Calculated properties

ZnSnSb2 (I-42d) was studied in HSE06+D3, where its volume equals 30.1 Å3/atom.
Within r2SCAN+rVV10, MoWTiO8 (P2_1) is found to have a computed band gap Eg of 2.02 eV.
Within Boltzmann equation in the hybrid HSE06, with Be's mass set to 28.1, BeSiN2 (P-4m2) (temperature: 300, mass of: Be, mass: 28.1) is found to have an average κL at 300 K (HSE06 BTE, one element's mass modified) of 135.17 W m⁻¹ K⁻¹, a largest principal value of the HSE06 BTE lattice thermal conductivity tensor at 300 K after mass substitution on one element of 150.97 W m⁻¹ K⁻¹, a lattice thermal conductivity along the least conductive direction at 300 K (BTE, HSE06, atomic mass of one element changed) of 103.58 W m⁻¹ K⁻¹, a phonon thermal conductivity anisotropy (highest/lowest direction) at 300 K from the Boltzmann equation in HSE06, with mass substitution on one element of 1.46, an average isotopically pure lattice thermal conductivity at 300 K (BTE, HSE06, atomic mass of one element changed) of 138.10 W m⁻¹ K⁻¹ and an average phonon linewidth-to-frequency ratio at 300 K from the HSE06 Boltzmann transport equation with the mass of one element altered of 0.32 %.
La8Ti2Nb2W12O51 (P-3) was studied in r2SCAN, where its crystallographic density Dx equals 7.38 g/cc, its formation energy with respect to competing phases equals 55 meV/atom, its atomization energy per atom equals 6.77 eV/atom and its Fermi-level density of states equals 0.16 per eV per atom.
Within r2SCAN+D4, (BF3)(CF4)2(SeF4) (P1) is found to have a magnetic moment per atom of 0.00 μ_B/atom.
a NbYB4(010) slab (Pmmm) was studied in r2SCAN, where its surface energy γ equals 2.67 J/m².
Within r2SCAN+U, VFeO3 (Pna2_1) is found to have a crystallographic density Dx of 5.22 g/cc and a formation energy with respect to competing phases of 85 meV/atom.
Within r2SCAN+D4, a C2H6B2F2(111) slab (P-1) is found to have a surface energy γ of 0.09 J/m².
NaCu3TiSe4 (Cm) was studied in derived from AMSET without the carriers' screening of phonons (r2SCAN's bands fitted to HSE06's, with spin-orbit coupling), and from the phonons' Boltzmann equation (r2SCAN), where its figure of merit zT at 900 K and optimal electron doping, with κl scaled from its 300 K value equals 0.48.
Rh2TiHfLi2GeSi (R3m) (temperature: 300) was studied in Boltzmann equation in r2SCAN, where its mean κ_lat at T = 300 K obtained by solving the phonon Boltzmann equation with r2SCAN force constants equals 10.74 W m⁻¹ K⁻¹, its lowest principal lattice thermal conductivity at 300 K from the phonon Boltzmann equation with r2SCAN force constants equals 9.24 W m⁻¹ K⁻¹, its anisotropy factor κ_lat(max)/κ_lat(min) at T = 300 K from the BTE with the r2SCAN meta-GGA equals 1.24, its average frequency-normalised phonon linewidth at 300 K (Boltzmann transport, r2SCAN) equals 0.70 % and its wave-like tunneling fraction of the lattice thermal conductivity at 300 K from the Boltzmann transport equation with r2SCAN equals 1.26 %.
Within r2SCAN, Cu2LaCaO4 (I4/mmm) is found to have a polarization contrast in reflectance at 633 nm of 16 points, a ⟨ε2^inter⟩ (λ = 800–2500 nm) of 0.0, an average C_abs/V of a small sphere in water (λ = 700–1350 nm) of 26.7 μm² per μm³ and an average C_abs/V of a small sphere in water (λ = 400–700 nm) of 10.1 μm² per μm³.
BaCo(SO4)2 (R-3) was studied in r2SCAN+U, where its volume equals 13.0 Å3/atom.
Hf2InO4N (Cmcm) was studied in r2SCAN, where its shear modulus of elasticity equals 68 GPa and its elastic modulus (E) equals 180 GPa.
Al2AuRbTe4 (C2/c) was studied in r2SCAN, where its volume equals 38.5 Å3/atom.
La4Tl3 (R-3) was studied in r2SCAN, where its incompressibility equals 41 GPa.
Within r2SCAN+rVV10, Sn3InSc5Se12 (P3m1) is found to have a shear modulus of elasticity of 19 GPa and an elastic modulus (E) of 48 GPa.
GeSe2 (I4_1/a) was studied in HSE06+D3, where its E_f equals -0.27 eV/atom. When GeSe2 (phase not stated) is measured, the formation enthalpy is -93.2 kJ/mol (298.15 K).
an Al2AuLi(210) slab (Fm-3m) was studied in r2SCAN, where its surface energy γ equals 0.59 J/m².
Within Boltzmann equation in PET-MAD, on a structure that the potential relaxed and DFT didn't, PtNa2O2 (Immm) (temperature: 300) is found to have a mean phonon thermal conductivity κph at 300 K from the Peierls-Boltzmann equation with a learned interatomic potential of 17.64 W m⁻¹ K⁻¹, a lattice thermal conductivity along the most conductive direction at 300 K from the Boltzmann transport equation with a machine-learned potential of 38.09 W m⁻¹ K⁻¹, a phonon thermal conductivity κph in the direction where it is lowest, from the Boltzmann equation with an ML potential at 300 K of 5.63 W m⁻¹ K⁻¹, a MLIP-based Boltzmann-transport lattice thermal conductivity anisotropy (highest/lowest direction) at 300 K of 6.77, a directionally averaged lattice thermal conductivity κL of the isotopically pure crystal at 300 K from the phonon BTE with an ML potential of 17.72 W m⁻¹ K⁻¹ and a mean ratio of phonon linewidth to phonon frequency at 300 K from the Boltzmann equation with MLIP force constants of 1.48 %.
Within PBEsol, Ta4O (P2/c) is found to have a shear modulus of elasticity of 86 GPa and an elastic modulus (E) of 232 GPa.
Within strained cells' stresses (r2SCAN+rVV10), CsCu2VTe4 (C2) (temperature: 600, bands: hse06, carriers: holes, doping: 19) is found to have a longitudinal elastic constant supplied to AMSET of 38 GPa.
Within r2SCAN+U, WSi2O6 (C2/c) (remark: without scattering by spins) is found to have a lattice thermal conductivity along the a axis at 300 K from the Boltzmann transport equation with r2SCAN+U of 5.39 W m⁻¹ K⁻¹, a lattice contribution to the thermal conductivity along b at 300 K (Peierls–Boltzmann equation, r2SCAN with a Hubbard U correction) of 4.22 W m⁻¹ K⁻¹, a lattice thermal conductivity along the c axis at 300 K (BTE, r2SCAN+U) of 7.71 W m⁻¹ K⁻¹, a lattice thermal conductivity along the most conductive direction at 300 K (BTE, r2SCAN+U) of 7.71 W m⁻¹ K⁻¹ and an orientation-averaged κph at 300 K with all elements monoisotopic (Boltzmann transport, r2SCAN with a Hubbard U correction) of 5.70 W m⁻¹ K⁻¹.
K2PdH6 (Fm-3m) was studied in r2SCAN+rVV10, where its computed band gap Eg equals 3.63 eV.
YGaH2 (Cmcm) was studied in r2SCAN+rVV10, where its ωp (E ∥ a) equals 6.22 eV, its ωp (E ∥ b) equals 3.02 eV, its c-axis plasma energy ħω_p equals 3.57 eV and its largest principal value of the plasma frequency tensor equals 6.22 eV.